According to r2SCAN meta-GGA, Ti<sub>8</sub>C<sub>4</sub>ON<sub>3</sub> (space group R-3m, No. 166) has a mean Bader basin volume (Ti) of 7.8 Å³, a mean Bader basin volume (C) of 12.2 Å³, a mean Bader basin volume (O) of 10.8 Å³ and a mean Bader basin volume (N) of 11.7 Å³.

According to r2SCAN meta-GGA, MnPtZn<sub>4</sub> (space group P2<sub>1</sub>/m, No. 11) has a mean Bader basin volume (Mn) of 12.1 Å³, a mean Bader basin volume (Pt) of 20.7 Å³ and a mean Bader basin volume (Zn) of 12.8 Å³.

According to r2SCAN meta-GGA, YRuAl (space group Pnma, No. 62) has a mean Bader basin volume (Y) of 15.1 Å³, a mean Bader basin volume (Ru) of 30.8 Å³ and a mean Bader basin volume (Al) of 10.7 Å³.

At the r2SCAN meta-GGA level, DyNiSn (space group P-62m, No. 189) shows a mean Bader basin volume (Dy) of 16.8 Å³, a mean Bader basin volume (Ni) of 18.2 Å³ and a mean Bader basin volume (Sn) of 23.9 Å³.

According to r2SCAN meta-GGA, K3LiPb2Sn2 (space group Cmcm) has a mean Bader basin volume (K) of 25.6 Å³, a mean Bader basin volume (Li) of 4.3 Å³, a mean Bader basin volume (Pb) of 52.3 Å³ and a mean Bader basin volume (Sn) of 50.3 Å³.

At the r²SCAN+rVV10 level, LiPd(IO<sub>3</sub>)<sub>4</sub> (space group P-1, No. 2) shows a mean Bader basin volume (Li) of 2.9 Å³, a mean Bader basin volume (Pd) of 12.5 Å³, a mean Bader basin volume (I) of 15.8 Å³ and a mean Bader basin volume (O) of 14.4 Å³.

At the r2SCAN meta-GGA level, TiMn<sub>2</sub>Ir<sub>3</sub> (space group Cmmm, No. 65) shows a mean Bader basin volume (Ti) of 8.4 Å³, a mean Bader basin volume (Mn) of 9.7 Å³ and a mean Bader basin volume (Ir) of 19.5 Å³.

According to r²SCAN+rVV10, SrCa<sub>2</sub>PuSe<sub>4</sub> (space group P2/m, No. 10) has a mean Bader basin volume (Sr) of 18.6 Å³, a mean Bader basin volume (Ca) of 14.0 Å³, a mean Bader basin volume (Pu) of 23.6 Å³ and a mean Bader basin volume (Se) of 36.5 Å³.

According to r2SCAN meta-GGA, VCrFeSi (space group F-43m, No. 216) has a mean Bader basin volume (V) of 9.3 Å³, a mean Bader basin volume (Cr) of 10.6 Å³, a mean Bader basin volume (Fe) of 12.1 Å³ and a mean Bader basin volume (Si) of 13.4 Å³.

At the r²SCAN+rVV10 level, Cs<sub>3</sub>NaPt<sub>2</sub>(CN)<sub>8</sub>·3H<sub>2</sub>O (space group C2/c, No. 15) shows a mean Bader basin volume (Cs) of 36.0 Å³, a mean Bader basin volume (Na) of 8.5 Å³, a mean Bader basin volume (Pt) of 20.6 Å³, a mean Bader basin volume (C) of 10.8 Å³, a mean Bader basin volume (O) of 20.1 Å³ and a mean Bader basin volume (N) of 20.8 Å³.

At the r²SCAN+rVV10 level, C<sub>8</sub>H<sub>14</sub>N<sub>2</sub>O<sub>7</sub> (space group P-1, No. 2) shows a mean Bader basin volume (C) of 7.3 Å³, a mean Bader basin volume (H) of 3.9 Å³, a mean Bader basin volume (O) of 16.4 Å³ and a mean Bader basin volume (N) of 13.5 Å³.

At the r2SCAN meta-GGA level, ZrNbGeC (space group P-3m1, No. 164) shows a mean Bader basin volume (Zr) of 13.3 Å³, a mean Bader basin volume (Nb) of 13.3 Å³, a mean Bader basin volume (Ge) of 22.1 Å³ and a mean Bader basin volume (C) of 13.1 Å³.

At the r2SCAN meta-GGA level, MnCu<sub>15</sub>Au<sub>4</sub> (space group P4/mmm, No. 123) shows a mean Bader basin volume (Mn) of 11.2 Å³, a mean Bader basin volume (Cu) of 11.6 Å³ and a mean Bader basin volume (Au) of 18.1 Å³.

According to r²SCAN+rVV10, LuGaSe<sub>2</sub> (space group R-3m, No. 166) has a mean Bader basin volume (Lu) of 14.6 Å³, a mean Bader basin volume (Ga) of 22.0 Å³ and a mean Bader basin volume (Se) of 31.7 Å³.

According to r2SCAN meta-GGA, Li<sub>3</sub>AgU<sub>3</sub>Se<sub>8</sub> (space group R-3m, No. 166) has a mean Bader basin volume (Li) of 4.2 Å³, a mean Bader basin volume (Ag) of 19.8 Å³, a mean Bader basin volume (U) of 20.7 Å³ and a mean Bader basin volume (Se) of 34.6 Å³.

At the r2SCAN meta-GGA level, Sc<sub>4</sub>Ag<sub>2</sub>In<sub>5</sub> (space group P2/m, No. 10) shows a mean Bader basin volume (Sc) of 12.9 Å³, a mean Bader basin volume (Ag) of 24.2 Å³ and a mean Bader basin volume (In) of 28.1 Å³.